Ba4PtAs (I4/mcm) was studied in DFT (r2SCAN), where its Ba 5p electron count per atom (filled states) equals 6.0, its occupied Ba 5p band center relative to the Fermi level equals -14.37 eV, its Pt 5d electron count per atom (filled states) equals 9.5, its occupied Pt 5d band center relative to the Fermi level equals -2.89 eV, its As 4s electron count per atom (filled states) equals 1.8 and its occupied As 4s band center relative to the Fermi level equals -10.05 eV.
Within r²SCAN+rVV10, As1 S3 Sr1 (P1, No. 1) is found to have an As 4s electron count per atom (filled states) of 1.6, an occupied As 4s band center relative to the valence band maximum of -11.57 eV, an As 4p electron count per atom (filled states) of 2.8, a S 3p electron count per atom (filled states) of 4.8 and an occupied S 3p band center relative to the valence band maximum of -2.02 eV.
Within DFT (r2SCAN), La3AgSn2 (Pnma) is found to have a Sn 5s electron count per atom (filled states) of 1.4, an occupied Sn 5s band center relative to the Fermi level of -7.24 eV, a Sn 5p electron count per atom (filled states) of 3.1 and an occupied Sn 5p band center relative to the Fermi level of -1.70 eV.
Within DFT (r2SCAN), Li2CdZnF6 (R3) is found to have a Cd 4d electron count per atom (filled states) of 9.9, an occupied Cd 4d band center relative to the valence band maximum of -5.09 eV, a Zn 3d electron count per atom (filled states) of 10, an occupied Zn 3d band center relative to the valence band maximum of -2.59 eV, a F 2p electron count per atom (filled states) of 5.8 and an occupied F 2p band center relative to the valence band maximum of -2.13 eV.
Within DFT (r2SCAN), B2 Fe5 Ti2 W1 (P4/mbm, No. 127) is found to have a B 2p electron count per atom (filled states) of 2.7 and an occupied B 2p band center relative to the Fermi level of -4.44 eV.
Th2Ru2Tl (Cmmm) was studied in DFT (r2SCAN), where its Th 6d electron count per atom (filled states) equals 2.6, its occupied Th 6d band center relative to the Fermi level equals -2.54 eV, its Th 5f electron count per atom (filled states) equals 0.7, its occupied Th 5f band center relative to the Fermi level equals -1.70 eV, its Ru 4d electron count per atom (filled states) equals 7.3 and its occupied Ru 4d band center relative to the Fermi level equals -2.25 eV.
Within r²SCAN+U+rVV10, Cl6 Co1 Mo1 Rb1 (C2, No. 5) is found to have a Rb 4p electron count per atom (filled states) of 6.0, an occupied Rb 4p band center relative to the valence band maximum of -9.29 eV, a Co 3d electron count per atom (filled states) of 7.2, an occupied Co 3d band center relative to the valence band maximum of -3.21 eV, a Mo 4d electron count per atom (filled states) of 4.5 and an occupied Mo 4d band center relative to the valence band maximum of -2.56 eV.
VPt4Zn3 (P4/mmm) was studied in DFT (r2SCAN), where its V 3d electron count per atom (filled states) equals 3.8, its occupied V 3d band center relative to the Fermi level equals -1.97 eV, its Pt 5d electron count per atom (filled states) equals 9.2, its occupied Pt 5d band center relative to the Fermi level equals -3.63 eV, its Zn 3d electron count per atom (filled states) equals 10 and its occupied Zn 3d band center relative to the Fermi level equals -7.47 eV.
Within DFT (r2SCAN), Al1 Au4 Ca1 Mg2 (R-3m, No. 166) is found to have an Au 5d electron count per atom (filled states) of 9.8, an occupied Au 5d band center relative to the Fermi level of -5.18 eV, an Al 3p electron count per atom (filled states) of 2.9 and an occupied Al 3p band center relative to the Fermi level of -4.29 eV.
Ga1 Ge2 Mg6 (Immm, No. 71) was studied in DFT (r2SCAN), where its Ga 4s electron count per atom (filled states) equals 1.6, its occupied Ga 4s band center relative to the Fermi level equals -6.33 eV, its Ga 4p electron count per atom (filled states) equals 4.0, its occupied Ga 4p band center relative to the Fermi level equals -1.66 eV, its Ge 4s electron count per atom (filled states) equals 1.7 and its occupied Ge 4s band center relative to the Fermi level equals -8.46 eV.
Within r²SCAN+rVV10, Au1 Bi3 Rh1 (P21/c, No. 14) is found to have a Rh 4d electron count per atom (filled states) of 8.5, an occupied Rh 4d band center relative to the Fermi level of -2.35 eV, an Au 5d electron count per atom (filled states) of 9.6, an occupied Au 5d band center relative to the Fermi level of -5.02 eV, a Bi 6s electron count per atom (filled states) of 1.8 and an occupied Bi 6s band center relative to the Fermi level of -11.06 eV.
Cl1 O2 Sb1 V1 (P21/m, No. 11) was studied in r²SCAN+U, where its V 3d electron count per atom (filled states) equals 3.5, its occupied V 3d band center relative to the valence band maximum equals -1.31 eV, its Sb 5s electron count per atom (filled states) equals 1.6, its occupied Sb 5s band center relative to the valence band maximum equals -8.12 eV, its Sb 5p electron count per atom (filled states) equals 1.5 and its occupied Sb 5p band center relative to the valence band maximum equals -5.61 eV.
Within DFT (r2SCAN), Ag1 Pd2 Sr4 (Cm, No. 8) is found to have a Pd 4d electron count per atom (filled states) of 9.7, an occupied Pd 4d band center relative to the Fermi level of -2.69 eV, an Ag 4d electron count per atom (filled states) of 9.9 and an occupied Ag 4d band center relative to the Fermi level of -5.08 eV.
Ga1 In1 Mg1 O4 (Imma, No. 74) was studied in DFT (r2SCAN), where its In 5s electron count per atom (filled states) equals 0.5, its occupied In 5s band center relative to the valence band maximum equals -4.78 eV, its In 5p electron count per atom (filled states) equals 0.7, its occupied In 5p band center relative to the valence band maximum equals -3.13 eV, its Ga 4s electron count per atom (filled states) equals 0.5 and its occupied Ga 4s band center relative to the valence band maximum equals -5.37 eV.
Cl10 Cs4 Mg3 (I4/mmm, No. 139) was studied in r²SCAN+rVV10, where its Cs 5p electron count per atom (filled states) equals 6.0, its occupied Cs 5p band center relative to the valence band maximum equals -5.79 eV, its Cl 3p electron count per atom (filled states) equals 5.8 and its occupied Cl 3p band center relative to the valence band maximum equals -1.22 eV.
Er1 Ge1 Pd1 (Imm2, No. 44) was studied in DFT (r2SCAN), where its Er 5d electron count per atom (filled states) equals 2.0, its occupied Er 5d band center relative to the Fermi level equals -2.80 eV, its Pd 4d electron count per atom (filled states) equals 9.2, its occupied Pd 4d band center relative to the Fermi level equals -3.63 eV, its Ge 4s electron count per atom (filled states) equals 1.3 and its occupied Ge 4s band center relative to the Fermi level equals -9.01 eV.
Within DFT (r2SCAN), ZnGa2O4 spinel is found to have an O 2p electron count per atom (filled states) of 5.0 and an occupied O 2p band center relative to the valence band maximum of -2.38 eV.
Within DFT (r2SCAN), O8 Tl1 V2 Y1 (I-4m2, No. 119) is found to have a V 3d electron count per atom (filled states) of 2.9, an occupied V 3d band center relative to the valence band maximum of -3.03 eV, an O 2p electron count per atom (filled states) of 4.8 and an occupied O 2p band center relative to the valence band maximum of -1.97 eV.
Within DFT (r2SCAN), Cu1 Pd2 Sb1 (Fm-3m, No. 225) is found to have a Pd 4d electron count per atom (filled states) of 9.4, an occupied Pd 4d band center relative to the Fermi level of -3.38 eV, a Cu 3d electron count per atom (filled states) of 9.8, an occupied Cu 3d band center relative to the Fermi level of -2.51 eV, a Sb 5s electron count per atom (filled states) of 1.6 and an occupied Sb 5s band center relative to the Fermi level of -10.28 eV.
Within r²SCAN+U, Ca3 La1 O12 V4 (Pm, No. 6) is found to have an O 2p electron count per atom (filled states) of 5.0 and an occupied O 2p band center relative to the Fermi level of -4.48 eV.
Within r²SCAN+rVV10, C12H14N8S2 (C2/c) is found to have a S 3p electron count per atom (filled states) of 3.9 and an occupied S 3p band center relative to the valence band maximum of -2.88 eV.
Within DFT (r2SCAN), Ce1 O6 Th2 (P-3m1, No. 164) is found to have a Ce 5d electron count per atom (filled states) of 1.3, an occupied Ce 5d band center relative to the valence band maximum of -2.40 eV, a Ce 4f electron count per atom (filled states) of 0.9, an occupied Ce 4f band center relative to the valence band maximum of -0.93 eV, a Th 6d electron count per atom (filled states) of 1.3 and an occupied Th 6d band center relative to the valence band maximum of -2.56 eV.
Within DFT (r2SCAN), Hf1 N1 Nb1 (P4/nmm, No. 129) is found to have a Hf 5d electron count per atom (filled states) of 2.4, an occupied Hf 5d band center relative to the Fermi level of -3.74 eV, a Nb 4d electron count per atom (filled states) of 4.2, an occupied Nb 4d band center relative to the Fermi level of -1.95 eV, a N 2p electron count per atom (filled states) of 4.1 and an occupied N 2p band center relative to the Fermi level of -5.37 eV.
Au1 Cu1 Sc2 Sn2 (Pm, No. 6) was studied in DFT (r2SCAN), where its Sc 3d electron count per atom (filled states) equals 1.9, its occupied Sc 3d band center relative to the Fermi level equals -2.26 eV, its Cu 3d electron count per atom (filled states) equals 9.7, its occupied Cu 3d band center relative to the Fermi level equals -3.84 eV, its Au 5d electron count per atom (filled states) equals 9.5 and its occupied Au 5d band center relative to the Fermi level equals -5.74 eV.
Within DFT (r2SCAN), Cu1 Ga3 Ir4 La2 (P-4m2, No. 115) is found to have a La 5d electron count per atom (filled states) of 2.0, an occupied La 5d band center relative to the Fermi level of -2.87 eV, a La 4f electron count per atom (filled states) of 0.2, an occupied La 4f band center relative to the Fermi level of -1.88 eV, an Ir 5d electron count per atom (filled states) of 8.1 and an occupied Ir 5d band center relative to the Fermi level of -2.42 eV.
Ca1 Hf1 Ni2 (P4/mmm, No. 123) was studied in DFT (r2SCAN), where its Hf 5d electron count per atom (filled states) equals 3.3, its occupied Hf 5d band center relative to the Fermi level equals -2.58 eV, its Ni 3d electron count per atom (filled states) equals 8.9 and its occupied Ni 3d band center relative to the Fermi level equals -1.91 eV.
Nb1 Ni1 P1 Zr1 (P21/m, No. 11) was studied in DFT (r2SCAN), where its Zr 4d electron count per atom (filled states) equals 3.1, its occupied Zr 4d band center relative to the Fermi level equals -2.19 eV, its Nb 4d electron count per atom (filled states) equals 4.4, its occupied Nb 4d band center relative to the Fermi level equals -2.49 eV, its Ni 3d electron count per atom (filled states) equals 8.8 and its occupied Ni 3d band center relative to the Fermi level equals -2.43 eV.
C7H8ClNO (P21/c) was studied in r²SCAN+rVV10, where its C 2p electron count per atom (filled states) equals 2.8, its occupied C 2p band center relative to the valence band maximum equals -5.01 eV, its H 1s electron count per atom (filled states) equals 0.6, its occupied H 1s band center relative to the valence band maximum equals -5.54 eV, its O 2p electron count per atom (filled states) equals 4.6 and its occupied O 2p band center relative to the valence band maximum equals -3.07 eV.
Within DFT (r2SCAN), Ag2 Ir1 Na3 O6 (C2/m, No. 12) is found to have an Ag 4d electron count per atom (filled states) of 9.6, an occupied Ag 4d band center relative to the Fermi level of -3.12 eV, an Ir 5d electron count per atom (filled states) of 6.1, an occupied Ir 5d band center relative to the Fermi level of -5.28 eV, an O 2p electron count per atom (filled states) of 5.0 and an occupied O 2p band center relative to the Fermi level of -3.50 eV.
Rb4 S6 Si1 Sn1 (Cm, No. 8) was studied in r²SCAN+rVV10, where its S 3p electron count per atom (filled states) equals 4.9 and its occupied S 3p band center relative to the valence band maximum equals -1.44 eV.
Cl5 Cs1 Hg1 K2 (Immm, No. 71) was studied in r²SCAN+rVV10, where its Cs 5p electron count per atom (filled states) equals 6.0, its occupied Cs 5p band center relative to the valence band maximum equals -6.78 eV, its K 3p electron count per atom (filled states) equals 6.0, its occupied K 3p band center relative to the valence band maximum equals -11.95 eV, its Hg 5d electron count per atom (filled states) equals 10 and its occupied Hg 5d band center relative to the valence band maximum equals -5.42 eV.
Within r²SCAN+rVV10, C18H12CrF6 (P-1) is found to have a F 2p electron count per atom (filled states) of 4.4 and an occupied F 2p band center relative to the valence band maximum of -8.67 eV.